Simulation summary

1. Ca2ZrSnS6 [P21/c], -0.8% biaxial strain in the (001) plane: r²SCAN longest Zr–neighbour distance in the first coordination sphere 2.564 Å, out-of-plane strain normal to (001) 0.598 %
2. Pt4Zr2HfGe4 [Immm], at 2 GPa: r²SCAN longest Zr–neighbour distance in the first coordination sphere 3.249 Å, change in cell volume -1.081 %